Ca2MgZn3 (P6_3/mmc), cadmium incorporated on the magnesium sublattice, 1 in 6 by SG4 (remark: doubtful: it includes the strain energy of another functional's geometry) => substitution energy E_sub -0.4 eV
BaB2GeO6 (R-3), Ga substituting for Ge, 1 in 7 by DFT-PBEsol => substitution energy E_sub 1.7 eV